We ran DFT-r2SCAN on ordered Sn0.5Ge0.5Se2 [#112] and found that its bulk modulus B0 is 24 GPa.
When GeSeS [P4/mbm] is calculated with SevenNet-l3i5 (machine-learned potential), the bulk modulus B0 is 64 GPa.
We ran DFT-PBEsol on TaMnNiRh [#119] and found that its bulk modulus B0 is 221 GPa.
When PtPd8 [#139] is calculated with PET-OMAD-S (machine-learned potential), the bulk modulus B0 is 213 GPa.
When Pb3Ge2O7 [#167] is calculated with DFT-PBEsol, the bulk modulus B0 is 23 GPa.
When NiAl2B2 [#127] is calculated with SevenNet-0 (machine-learned potential), the bulk modulus B0 is 130 GPa.
We ran PET-OMAD-S (machine-learned potential) on Au2CuIn [#123] and found that its bulk modulus B0 is 112 GPa.
We ran MACE-MPA-0 (machine-learned potential) on Fe2Pd3Ni [C2/m] and found that its bulk modulus B0 is 168 GPa.
We ran SevenNet-0 (machine-learned potential) on CdRhCl6 [#148] and found that its bulk modulus B0 is 23 GPa.
We ran PET-OMat-S (machine-learned potential) on ordered W0.5Mo0.5N [#187] (in the unit cell of NbMoN2) (remark: doubtful: the result may have an error that comes from the set-up or the analysis) and found that its bulk modulus B0 is 297 GPa.
When Al2Te2S3 [#12] is calculated with MACE-MPA-0+D3(BJ) (machine-learned potential), the bulk modulus B0 is 13 GPa.
We ran PET-OMat-S (machine-learned potential) on Cd6ZnS2Se5 [#160] and found that its bulk modulus B0 is 48 GPa.
We ran PET-OMAD-S+D3(BJ) (machine-learned potential) on LiHf2N3 [#164] and found that its bulk modulus B0 is 160 GPa.
We ran DFT-PBEsol on ZnSnS3 [#148] and found that its bulk modulus B0 is 36 GPa.
We ran DFT-PBEsol on PbSnO3 [#148] and found that its bulk modulus B0 is 40 GPa.
When InAl5As4P2 [#156] is calculated with PET-OMAD-S (machine-learned potential), the bulk modulus B0 is 70 GPa.
We ran DFT-PBEsol on UPt4Sn [#216] and found that its bulk modulus B0 is 201 GPa.
We ran HSEsol on Hg2CaGe [#225] (remark: doubtful: the cell is unstable against strain in DFT) and found that its bulk modulus B0 is 55 GPa.
We ran DFT-HSE06 on K2AlInSb2 [#8] and found that its bulk modulus B0 is 23 GPa.
We ran vdW-DF-C09 on CsRb3S2 [P-4m2] and found that its bulk modulus B0 is 21 GPa.
We ran DFT-r2SCAN on TaPt6Sn [#123] and found that its bulk modulus B0 is 236 GPa.
When RbAgSiCl6 [#149] is calculated with SevenNet-0+D3(BJ) (machine-learned potential), the bulk modulus B0 is 16 GPa.
When Mn8C [Fm-3m] is calculated with DFT-PBEsol (remark: doubtful), the bulk modulus B0 is 211 GPa.
We ran MACE-MPA-0 (machine-learned potential) on MgZnCu2N [#123] (remark: doubtful: it relaxed to a cell whose proportions differ from the given one's by over 8%) and found that its bulk modulus B0 is 89 GPa.
When COSe [R3m] is calculated with HSE06+D3, the bulk modulus B0 is 4 GPa.
When COS [#160] is calculated with rVV10, the bulk modulus B0 is 9 GPa.
When PdPtTe4 [#29] is calculated with MACE-MPA-0 (machine-learned potential), the bulk modulus B0 is 66 GPa.
When ScTiNi [#62] is calculated with DFT-PBEsol, the bulk modulus B0 is 114 GPa.
We ran DFT-PBEsol on MnFePd2 [#139] (in the unit cell of TiFePd2) and found that its bulk modulus B0 is 158 GPa.
When Mn2Fe5Ni [Imm2] is calculated with MACE-MPA-0 (machine-learned potential), the bulk modulus B0 is 136 GPa.
When GdZn2SiGe [P4/nmm] is calculated with MACE-MPA-0 (machine-learned potential), the bulk modulus B0 is 79 GPa.
When LaAg2BiS4 [#10] is calculated with MACE-MPA-0 (machine-learned potential), the bulk modulus B0 is 57 GPa.